additional C atom in a-WN, ensemble average over cells, no zero-point contribution
functional: RPBE on rescaled r2SCAN geometries
remark: not checked against measurements; a most stable site has a host atom moved to another place, and a lower one may have been missed; a lower path may have been missed; a cell of the glass isn't fully settled; the settled glass's own saddles weren't calculated, which makes the barrier unsure; an unconverged hop may be higher; for H in metallic glasses such barriers are mostly above the measured ones; a learned potential made the glass
diffusion barrier: 3.15 eV

additional B atom in a-TaN, ensemble average over cells, no zero-point contribution
functional: r2SCAN meta-GGA
remark: not checked against measurements; the glass itself settled at a site, which makes this unsure; a most stable site has a host atom moved to another place, and a lower one may have been missed; for H in metallic glasses such barriers are mostly above the measured ones; a learned potential made the glass
diffusion barrier: 3.38 eV

an extra Cl atom in amorphous Ta50C25N25, in one cell, at the highest saddle of the easiest endless path, with nearby atoms Ta 2.29, Ta 2.32, C 2.40, Ta 2.41, C 2.54, C 2.59, N 2.59, C 2.62 Å away, without zero-point energy
functional: r2SCAN meta-GGA
remark: not checked against measurements; a site's energy may be too low, if the glass itself settled; a most stable site has a host atom moved to another place, and a lower one may have been missed; for H in metallic glasses such barriers are mostly above the measured ones; a learned potential made the glass
diffusion barrier: 4.39 eV

additional F atom in a-TaC, ensemble average over cells, no zero-point contribution
functional: RPBE on rescaled r2SCAN geometries
remark: not checked against measurements; a site's energy may be too low, if the glass itself settled; a most stable site has a host atom moved to another place, and a lower one may have been missed; an unconverged hop may be higher; leaves out a cell with no converged saddle; for H in metallic glasses such barriers are mostly above the measured ones; a learned potential made the glass
diffusion barrier: 3.13 eV

additional F atom in a-Ta50Si20N30, single cell, highest saddle of the easiest percolating path, neighbours Ta 2.02, Ta 2.27, N 2.36 Å, no ZPE
functional: r2SCAN meta-GGA
remark: not checked against measurements; a most stable site has a host atom moved to another place, and a lower one may have been missed; for H in metallic glasses such barriers are mostly above the measured ones; a learned potential made the glass
diffusion barrier: 2.52 eV

additional O atom in a-Ta39Al14N47, single cell, highest saddle of the easiest percolating path, neighbours Ta 2.01, Ta 2.04, Al 2.19 Å, no ZPE
functional: r2SCAN meta-GGA
remark: not checked against measurements; a most stable site has a host atom moved to another place, and a lower one may have been missed; an unconverged hop may be higher; for H in metallic glasses such barriers are mostly above the measured ones; a learned potential made the glass
diffusion barrier: 2.23 eV

additional Br atom in a-WSi2, ensemble average over cells, no zero-point contribution
functional: RPBE on rescaled r2SCAN geometries
remark: not checked against measurements; a site's energy may be too low, if the glass itself settled; a most stable site has a host atom moved to another place, and a lower one may have been missed; leaves out a cell with no converged saddle; for H in metallic glasses such barriers are mostly above the measured ones; a learned potential made the glass
diffusion barrier: 3.64 eV

additional F atom in a-Ta4N, ensemble average over cells, no zero-point contribution
functional: RPBE on rescaled r2SCAN geometries
remark: not checked against measurements; a most stable site has a host atom moved to another place, and a lower one may have been missed; for H in metallic glasses such barriers are mostly above the measured ones; a learned potential made the glass
diffusion barrier: 2.07 eV

an extra F atom in amorphous Ti47N33O20, mean over cells, without zero-point energy
functional: RPBE on rescaled r2SCAN geometries
remark: not checked against measurements; a site's energy may be too low, if the glass itself settled; a most stable site has a host atom moved to another place, and a lower one may have been missed; the glass itself settled at a site, which makes this unsure; the glass itself settled at a saddle, which makes this unsure; a cell of the glass isn't fully settled; the settled glass's own saddles weren't calculated, which makes the barrier unsure; for H in metallic glasses such barriers are mostly above the measured ones; a learned potential made the glass
diffusion barrier: 2.45 eV

additional O atom in a-Mo36Si18N46, single cell, highest saddle along the lowest-barrier percolating path, neighbours Mo at 1.91, 1.98, 2.03, 2.04 Å, no ZPE
functional: RPBE on rescaled r2SCAN geometries
remark: not checked against measurements; the glass itself settled at a saddle, which makes this unsure; a most stable site has a host atom moved to another place, and a lower one may have been missed; for H in metallic glasses such barriers are mostly above the measured ones; a learned potential made the glass
diffusion barrier: 3.18 eV

additional Cl atom in a-Ti35Al15N50, one cell, migration-limiting saddle on the easiest endless route, neighbours Al 2.14 Å, Ti 2.32 Å, Ti 2.36 Å, Ti 2.63 Å, zero-point energy not included
functional: PBEsol on rescaled r2SCAN geometries
remark: not checked against measurements; the glass itself settled at a site, which makes this unsure; the glass itself settled at a saddle, which makes this unsure; a cell of the glass isn't fully settled; the settled glass's own saddles weren't calculated, which makes the barrier unsure; a most stable site has a host atom moved to another place, and a lower one may have been missed; one hop may have a higher saddle; an unconverged hop may be higher; for H in metallic glasses such barriers are mostly above the measured ones; a learned potential made the glass
diffusion barrier: 3.91 eV

additional Br atom in a-TaN, in one cell, at the highest saddle of the easiest endless path, with nearby atoms Ta 2.44, Ta 2.52, Ta 2.57, N 2.63, N 2.63, N 2.67, N 2.73, N 2.74, Ta 2.93, Ta 3.04 Å away, without zero-point energy
functional: r2SCAN meta-GGA
remark: not checked against measurements; a site's energy may be too low, if the glass itself settled; a most stable site has a host atom moved to another place, and a lower one may have been missed; for H in metallic glasses such barriers are mostly above the measured ones; a learned potential made the glass
diffusion barrier: 5.57 eV

additional Ar atom in a-TiSi, ensemble average over cells, no zero-point contribution
functional: RPBE on rescaled r2SCAN geometries
remark: not checked against measurements; a site's energy may be too low, if the glass itself settled; a most stable site has a host atom moved to another place, and a lower one may have been missed; the chain of hops may not join up in DFT; for H in metallic glasses such barriers are mostly above the measured ones; a learned potential made the glass
diffusion barrier: 3.03 eV

additional S atom in a-TiSi, in one cell, at the highest saddle of the easiest endless path, with nearby atoms Ti 2.26, Si 2.29, Ti 2.33, Ti 2.39, Ti 2.51, Ti 2.83 Å away, without zero-point energy
functional: r2SCAN meta-GGA
remark: not checked against measurements; a site's energy may be too low, if the glass itself settled; a most stable site has a host atom moved to another place, and a lower one may have been missed; for H in metallic glasses such barriers are mostly above the measured ones; a learned potential made the glass
diffusion barrier: 2.94 eV

additional O atom in a-W2C, ensemble average over cells, no zero-point contribution
functional: PBEsol on rescaled r2SCAN geometries
remark: not checked against measurements; an unconverged hop may be higher; a most stable site has a host atom moved to another place, and a lower one may have been missed; for H in metallic glasses such barriers are mostly above the measured ones; a learned potential made the glass
diffusion barrier: 2.77 eV

an extra Br atom in amorphous TiSi, in one cell, at the highest saddle of the easiest endless path, with nearby atoms Ti 2.40, Ti 2.42, Ti 2.47, Ti 2.68, Ti 3.00 Å away, without zero-point energy
functional: r2SCAN meta-GGA
remark: not checked against measurements; a site's energy may be too low, if the glass itself settled; a saddle's energy may be too low, if the glass itself settled; a most stable site has a host atom moved to another place, and a lower one may have been missed; for H in metallic glasses such barriers are mostly above the measured ones; a learned potential made the glass
diffusion barrier: 3.27 eV

additional S atom in a-WN, ensemble average over cells, no zero-point contribution
functional: r2SCAN meta-GGA
remark: not checked against measurements; an unconverged hop may be higher; the glass itself settled at a site, which makes this unsure; a most stable site has a host atom moved to another place, and a lower one may have been missed; for H in metallic glasses such barriers are mostly above the measured ones; a learned potential made the glass
diffusion barrier: 4.92 eV

additional Cl atom in a-W64B20N16, in one cell, at the highest saddle of the easiest endless path, with nearby atoms W 2.22, W 2.27, W 2.28, W 2.42, W 2.62 Å away, without zero-point energy
functional: PBEsol on rescaled r2SCAN geometries
remark: not checked against measurements; a most stable site has a host atom moved to another place, and a lower one may have been missed; for H in metallic glasses such barriers are mostly above the measured ones; a learned potential made the glass
diffusion barrier: 3.75 eV